Crystal  Space group  System  Method  Remark  Result
diamond cubic Si  Fd-3m  Ag on Si's site, charge -1, spin 1, about C3v symmetry, nucleus: Si with 4 Si at 2.36 Å, 5.94 Å from the atom with the most spin, mean of 6 alike  DD-PBE0 on HSE06 geometries  the ground state is unsure  spin density integrated over the atom's Voronoi cell 0.034 electrons
single Cs atom on freestanding pristine monolayer MoSe2 in the 1H phase  -  -  r2SCAN+rVV10  this method missed its lab check  maximum binding energy over all sites, relative to the free atom (positive = bound) 1.83 eV; ΔE_TS for atom permeation, referenced to the gas-phase atom 8.92 eV; formation energy at the most stable site, referenced to bulk Cs -1.05 eV; energy of the penetration transition state referenced to bulk Cs 9.70 eV
a-InGaZnO4 obtained at a quenching rate of 3 K ps⁻¹  -  O atom (bonded to 1 In, 1 Ga and 1 Zn; 2.80 Å from the defect) at an O vacancy holding one H (charge -1; as H on metal; the missing O was bonded to 2 Ga and 1 Zn; nearest metals Zn at 1.4 Å, Ga at 1.4 Å, Ga at 2.0 Å, Zn at 3.4 Å and Zn at 3.7 Å)  r2SCAN meta-GGA  such values missed their lab check; a learned potential made the glass; it may ionize in a larger cell; metals trap two of the electrons, and in HSE06 such forms are almost never as stable as charge +1  C_Q(¹⁷O) 5.50 MHz; asymmetry parameter of the nuclear quadrupole interaction 0.03
wurtzite Al0.75Sc0.25N with La on 8.33% of the cation sites  -  (0001) film at -3% biaxial strain, one quasi-random Al32Sc12La4N48 cell  r2SCAN meta-GGA  not checked against measurements  basal-plane static dielectric constant at fixed strain 10.68; ε_∥(0) for E ∥ c at fixed strain 13.48
sinoite (disilicon dinitride oxide)  -  H_i, charge -1, C1 symmetry, local vibrational mode: the highest of 2, mainly a stretch of Si-H  PBEsol at r2SCAN's lattice  -  harmonic frequency 1923 cm^-1
alpha-aluminum oxide  -  nearest-neighbor C_Al–Va_Al pair, charge +3, spin 5/2, about C1 symmetry, nucleus: Al with 6 O at 1.83 to 2.00 Å, 1.98 Å from the atom with the most spin  r2SCAN on HSE06 geometries  the isotropic part lacks core polarization  isotropic hyperfine parameter a for ²⁷Al -7.58 MHz; ²⁷Al dipolar hyperfine coupling b (A_∥ = a_iso + 2b) 0.08 MHz
H2S adsorbed on GaAs(110), with one OH on each top Ga and one H on each top As  -  coverage 0.74 per nm², reacted: split into SH (on Ga) and H (on O), 1 S-H bond opened  RPBE-D3//r2SCAN+rVV10  not checked against measurements; the surface is metastable, as it has a lower form; other products may be lower  reaction energy for chemisorption from the gas, with reaction at the surface (negative = exothermic) -0.59 eV
star-C4 adsorbed on Ni/Si-terminated NiSi(111)  -  star-C4: three bare carbon atoms around a fourth  rev-vdW-DF2  this method missed its lab check; the surface itself rearranges  ΔE_f [CH4(g)/H2(g) reference] 8.10 eV
CH3CH(CH3)NCH/CoSi2(111) (Si-terminated)  -  -  r2SCAN+rVV10//rev-vdW-DF2  the same calculation in rev-vdW-DF2 missed its lab check  ΔE_f (vs. CH4(g), NH3(g), H2(g)) 3.12 eV
free-standing HfO2 slab (parent phase: polar orthorhombic Pca21, orientation: (001), cation layers: 4)  -  P along c, adsorption of 1 OH⁻ on the P+ surface and 1 H⁺ on the P− surface per 26 Å²  r2SCAN+rVV10  not checked against measurements  layer-averaged cation Bader charge (cation layer 1, numbered from the positive face of the polarisation) 2.62 e; layer-averaged cation Bader charge (cation layer 2, numbered from the positive face of the polarisation) 2.66 e; layer-averaged cation Bader charge (cation layer 3, numbered from the positive face of the polarisation) 2.66 e; layer-averaged cation Bader charge (cation layer 4, numbered from the positive face of the polarisation) 2.62 e
the gas-phase dissociative electron attachment e⁻ + LaCp → La⁻ + Cp  -  -  ωB97M-V//ωB97X-D3(BJ)  not checked against measurements; a ground state's spin is unsure; spin-contaminated; an atom's spin-orbit lowering may be too small  thermodynamic threshold (T = 0 K) 3.87 eV
elemental silver  Fm-3m  Ag vacancy at the top of the slip by 1/6[11-2] on (111)  r2SCAN meta-GGA  not checked against measurements  segregation energy at the site closest to the fault plane (negative = bound) -0.022 eV
beta-Si3N4  P63/m  interstitial Fe, charge +2, spin 2, about Ci symmetry, nucleus: Si with 4 N at 1.72 to 1.78 Å, 3.47 Å from the atom with the most spin, mean of 2 alike, the 2nd highest in isotropic coupling's size of 3 such  HSE06 hybrid DFT  the isotropic part lacks core polarization  ²⁹Si A-tensor principal component of least magnitude -0.07 MHz; intermediate-magnitude principal value of the ²⁹Si hyperfine tensor 0.08 MHz; ²⁹Si HF tensor principal value A_ii (largest in magnitude) -1.08 MHz
methylated silica glass (SiCOH) with three Si atoms for every two methyl groups (simulation cell Si27C18O45H54)  -  one Ar atom, lowest-energy interstitial site of one cell, centre 2.71 Å from the nearest pristine host atom, shortest contact with the host Ar···H 2.83 Å, static configuration  r2SCAN+rVV10  the glass is a bond-switching model  argon partial charge from Bader analysis -0.01 e; maximum atomic displacement of the glass 0.35 Å; energy cost of deforming the glass 0.02 eV
Ru (0001), bare  -  reaction Hf(NMe2)4 → Hf(NMe2)3* + NMe2* (Hf(NMe2)4 = tetrakis(dimethylamido)hafnium) at a full inhibitor layer of benzotriazole (bound by benzotriazole → C6H5N3*; 1.9 per nm²), at a gas pressure of 10 Pa, in a 1.57 nm² simulation cell  transition-state theory on optB88-vdW//r2SCAN+rVV10  not checked against measurements; an unconfirmed saddle; the product can fall back, so it assumes a further step that takes 1 s; with estimated vibrations  log10(net TOF / s⁻¹) at 150 °C, without competing reactions -0.7; log10(net TOF / s⁻¹) at 250 °C, without competing reactions -4.4; log10(net TOF / s⁻¹) at 350 °C, without competing reactions -6.9
surface reaction BH3(ads) + Br(ads) → BH2(ads) + HBr(ads) on Mo(111)  -  -  r2SCAN+rVV10//rev-vdW-DF2  the same calculation in rev-vdW-DF2 missed its lab check; only an estimate, as no saddle converged  ΔE‡ from the separately adsorbed reactants 2.48 eV